AgSbF₆ (#206) by DFT (r2SCAN) -> V_zz(F) 16.4 ×10²¹ V/m², EFG asymmetry parameter η at the F site 0.08
Cu₂SnSe₂S (#36) by DFT (r2SCAN) -> mean Bader charge on copper atoms 0.46 e, mean Bader charge on tin atoms 1.30 e, mean Bader charge on selenium atoms -0.67 e, mean Bader charge on sulfur atoms -0.87 e
NiIrCu₂ (#12) by DFT (r2SCAN) -> Fermi-level DOS including spin-orbit effects 0.74 per eV per atom, cohesion energy calculated with SO coupling 4.64 eV per atom
K₃Cm(AsO₄)₂ (#11) by r2SCAN shifted to the HSE06 gap -> refractive index extrapolated to infinite wavelength 1.70, optical permittivity ε_opt 2.90, index of refraction n for 589 nm light 1.72, birefringence Δn at long wavelengths 0.012, Δn at 589 nm 0.012, Abbe coefficient 55
Na₂CrH₂F₈ (#12) by r2SCAN+U -> magnetic moment at the Cr site 1.63 μ_B
Dy₂RuB₆ (#55) by DFT (r2SCAN) -> interband ε_2 at 0.5 eV 13, interband ε_2 at 0.75 eV 8.1, interband ε_2 at 1 eV 12, interband ε_2 at 1.25 eV 14, interband ε_2 at 1.5 eV 16, interband ε_2 at 2 eV 17
C10H16O4 (P21) by r2SCAN+rVV10 -> CBM effective mass 6.00 m_0
Ag₄GaSn (#74) by DFT (r2SCAN) -> calculated SOC-corrected band gap 0.00 eV
CsBaP₃ (#12) by r2SCAN+rVV10 -> m*_DOS (electrons) 2.1 m_0, conduction band effective density of states N_c at room temperature 7.8e+19 cm⁻³, energy difference between the first and second conduction bands 0.24 eV, hole effective mass m_h* 3.4 m_0, hole density-of-states effective mass 7.2 m_0, effective density of states at the valence band edge at room temperature 4.8e+20 cm⁻³
CaSn₃(P₂O₇)₂ (#14) by r2SCAN + spin-orbit coupling -> r2SCAN band gap with spin-orbit coupling 2.45 eV
ScHf₂Pt₉ (#123) by DFT (r2SCAN) -> Drude plasma energy ħΩ_p 3.27 eV, Fermi-surface rms average of v_F 4.55 ×10⁵ m/s, electrical resistivity times electron MFP 24.8 ×10⁻¹⁶ Ω m², ω_p,min 3.12 eV, largest principal plasma frequency 3.34 eV, ρλ along the most favorable axis 24.5 ×10⁻¹⁶ Ω m²
TiCo₂Ni₆ (#12) by DFT (r2SCAN) -> Fermi-level DOS projected onto Ti 3d orbitals (per eV per Ti atom) 0.76, Fermi-level DOS projected onto Co 3d orbitals (per eV per Co atom) 1.08, Fermi-level DOS projected onto Ni 3d orbitals (per eV per Ni atom) 0.83
Sc3S2 (R-3c) by DFT (r2SCAN) -> real part of the dielectric function at 633 nm -1.6, optical dielectric constant (imaginary part, 633 nm) 10
CsRb2ScI6 (R3) by r2SCAN+rVV10 -> n(Cs 5p) per atom summed over filled states 6.0, Cs 5p-band center vs. VBM (occupied states) -7.18 eV, n(Rb 4p) per atom summed over filled states 6.0, Rb 4p-band center vs. VBM (occupied states) -9.84 eV, n(Sc 3d) per atom summed over filled states 1.6, n(I 5p) per atom summed over filled states 5.6
Na2SnIr2S6 (C2/m) by DFT (r2SCAN) -> E_hull 0.0 meV per atom, energy of cohesion 4.23 eV per atom, D_calc 5.48 g/cm³, formation energy per atom including spin-orbit coupling -0.833 eV per atom
ZrTi₆Ge₄ (#166) by DFT (r2SCAN) -> Fermi-level DOS projected onto Zr 4d orbitals (per eV per Zr atom) 0.49, Fermi-level DOS projected onto Ti 3d orbitals (per eV per Ti atom) 1.02, Fermi-level DOS projected onto Ge 4s orbitals (per eV per Ge atom) 0.010, Fermi-level DOS projected onto Ge 4p orbitals (per eV per Ge atom) 0.17
La5Sb4S (Immm) by r2SCAN+rVV10 -> G-modulus 35.2 GPa, Young's modulus (Y) 88.5 GPa, transverse contraction ratio 0.26, D_calc 6.12 g/cm³, bulk modulus of elasticity 61.1 GPa, universal anisotropy factor A_U 1.5
Ca₁₀Al₆Ge₉ (#166) by DFT (r2SCAN) -> calculated band gap 0.2 eV
K4LaCe3S8 (R-3m) by r2SCAN+rVV10 -> in-plane (ab) electron effective mass 5.3 m_0, effective electron mass in the c direction 2.7 m_0
Y2ZnGa3 (Imm2) by DFT (r2SCAN) -> mean Bader charge on yttrium atoms 1.60 e, mean Bader charge on zinc atoms -0.60 e, mean Bader charge on gallium atoms -0.87 e
C₁₅H₁₂F₂O₂ (#2) by r2SCAN+rVV10 -> n(C 2p) per atom summed over filled states 2.7, C 2p-band center vs. VBM (occupied states) -4.76 eV, n(H 1s) per atom summed over filled states 0.7, H 1s-band center vs. VBM (occupied states) -5.33 eV, n(O 2p) per atom summed over filled states 4.4, O 2p-band center vs. VBM (occupied states) -3.65 eV
KSb₃O₄Cl₂ (#38) by DFT (r2SCAN) -> calculated smallest direct gap including spin–orbit coupling (SOC) 2.65 eV
MgPd₁₂Au₃ (#123) by DFT (r2SCAN) -> magnetisation μ_0M 0.057 T, P(E_F) -17 %
Sc₂RuPdGa₄ (#38) by DFT (r2SCAN) -> V_zz(Ru) 2.14 ×10²¹ V/m², EFG asymmetry parameter η at the Ru site 0.25, abs(C_Q) for Ru 23.8 MHz, highest nuclear quadrupole resonance frequency of ruthenium 7.06 MHz, V_zz(Pd) 7.23 ×10²¹ V/m², EFG asymmetry parameter η at the Pd site 0.22